Simulation summary

trigonal Au₁₂CdMg₁₉ in P312 | DFT (r2SCAN) (remark: doubtful) | DOS within ~0.4 eV of E_F: 0.314 states/eV per atom